Compound	Space group	System	Functional	Remark	Result
4H-SiC	P63mc	C on Si's site next to interstitial F, on the hexagonal site of Si, net spin 0 μB at charge +1 and 1 μB at charge 0	hybrid DFT (HSE06)	one charge is never the lowest (negative U)	transition level above valence band (+1/0) 1.87 eV; transition level below conduction band (+1/0) 1.27 eV
HfSiO₄	I4₁/amd	defect pair of a Ti atom occupying a Hf lattice site and a F atom occupying an O lattice site, most stable geometry for each charge state	hybrid DFT (HSE06)	not checked against measurements	transition level above valence band (+1/0) 3.24 eV; pressure coefficient of the transition level's height above the valence band (+1/0) 31 meV/GPa; pressure coefficient of the transition level's depth below the conduction band (+1/0) -6 meV/GPa
CuAu-I ordered GaInAs₂	P4̄m2	Ag atom occupying a Ga lattice site, M_tot = 1 μ_B at q = -1, M_tot = 0 μ_B at q = -2	hybrid DFT (HSE06)	-	transition level above valence band (-1/-2) 0.48 eV; transition level below conduction band (-1/-2) 0.14 eV
Ge4Se3S	P-1	Zn on Ge's site, an ordered alloy, on the 2i site with 1 S + 2 Se neighbours at a mean 2.53 Å	hybrid DFT (HSE06)	a charge may not be stable	transition level above valence band (0/-2) 1.29 eV; transition level below conduction band (0/-2) 0.17 eV
w-AlN	-	defect pair of a Ca atom occupying an Al lattice site and a Ca atom occupying an Al lattice site, most stable geometry for each charge state	DFT (r2SCAN)	not checked against measurements	transition level above valence band (0/-1) 0.59 eV; pressure coefficient of the transition level's height above the valence band (0/-1) 4 meV/GPa; pressure coefficient of the transition level's depth below the conduction band (0/-1) 38 meV/GPa
Sb_Bi in free-standing monolayer BiOCl	-	-	r²SCAN+rVV10	one charge is never the lowest in HSE06 (negative U); such values missed their lab check	transition level above valence band (+2/+1) 0.84 eV; transition level below conduction band (+2/+1) 2.36 eV; transition level relative to the vacuum level (+2/+1) -6.88 eV; transition level above valence band (+1/0) 0.39 eV; transition level below conduction band (+1/0) 2.80 eV; transition level relative to the vacuum level (+1/0) -7.32 eV
theta-Al₂O₃	-	defect pair of a Si atom occupying an Al lattice site and a Si atom occupying an Al lattice site, most stable geometry for each charge state	DFT (r2SCAN)	the pair may not be bound; its two charges lie on unlike sites or axes; not checked against measurements	transition level above valence band (+2/0) 4.44 eV; pressure coefficient of the transition level's height above the valence band (+2/0) 5 meV/GPa; pressure coefficient of the transition level's depth below the conduction band (+2/0) 40 meV/GPa
beta-YF₃	-	C atom occupying an Y lattice site	hybrid DFT (HSE06)	the host's gap may be too narrow; this method missed its lab check	transition level above valence band (-3/-4) 8.23 eV; transition level below conduction band (-3/-4) 2.00 eV
an extra Ag atom in amorphous Si3N4	-	mean over cells' lowest sites	r²SCAN+rVV10 on r²SCAN geometries	not checked against measurements; a learned potential made the glass; the guest binds to a flaw of the glass in some cells; a charge between them is left out, as it didn't stay on the guest	transition level above valence band (+1/-1) 1.88 eV
Al8SbAs7	F-43m	S on Sb's site, an ordered alloy	HSE06 + a hydrogenic model with r²SCAN's band mass	this method missed its lab check	transition level above valence band (+1/0) 1.63 eV; transition level below conduction band (+1/0) 0.03 eV
an adatom of Li on free-standing monolayer 1T-HfS2	-	-	rev-vdW-DF2	a shallow level, mostly set by the cell's size; depends on the cell's size; such values missed their lab check	transition level above valence band (+1/0) 1.00 eV; transition level below conduction band (+1/0) 0.22 eV; transition level relative to the vacuum level (+1/0) -5.51 eV
AlInP₂	P4̄m2	I atom occupying a P lattice site	r²SCAN with HSE06 band edges	-	transition level above valence band (+2/0) 1.80 eV; transition level below conduction band (+2/0) 0.47 eV
BN	F-43m	Cr on B's site, net spin 2 μB at charge +1 and 3 μB at charge 0	HISS	this method missed its lab check	transition level above valence band (+1/0) 2.94 eV; transition level below conduction band (+1/0) 3.71 eV
AlGa₃P₄	P4̄3m	Hf atom occupying an Al lattice site, atomically ordered alloy	DD-RSH-CAM	spin-orbit coupling matters here, and is left out; less sure for a partly filled d or f shell; a charge may not be stable; this method missed its lab check	transition level above valence band (0/-1) 2.28 eV; transition level below conduction band (0/-1) 0.10 eV
β-Ga2O3	C2/m	interstitial H next to interstitial O, net spin 1 μB at charge 0 and 0 μB at charge -1, in a metastable form at charge 0	hybrid DFT (HSE06)	one charge is never the lowest (negative U)	transition level above valence band (0/-1) 1.73 eV; transition level below conduction band (0/-1) 2.48 eV
La atom dissolved interstitially in amorphous ZrSiO₄	-	averaged over the lowest-energy site in each cell	PBEsol on r²SCAN geometries	not checked against measurements; a learned potential made the glass; charge or spin leaves the guest in some cells	transition level above valence band (+3/+2) 2.93 eV